DFT results

An O atom (bonded to 1 In, 1 Ga and 2 Zn; 2.49 Å from the defect) at an O vacancy holding two H (charge 0; as two H on metals; the missing O was bonded to 2 In, 1 Ga and 1 Zn; nearest metals Ga at 1.7 Å, Zn at 2.1 Å, In at 2.5 Å, In at 2.8 Å and Ga at 2.9 Å) in InGaZnO4 (amorphous, low density, 5.53 g/cm³) was studied in DFT (r2SCAN) (remark: such values missed their lab check; a learned potential made the glass), where its electric quadrupole coupling constant C_Q of the O-17 nucleus equals 1.60 MHz and its η (EFG) equals 0.73. Within B2GP-PLYP-D3(BJ)//ωB97X-D3(BJ), the gas-phase dissociative electron attachment e⁻ + BCl2(OEt) → BCl2⁻ + OEt (remark: not checked against measurements; a structure keeps a stray imaginary mode) is found to have a thermochemical threshold at 0 K of 4.58 eV.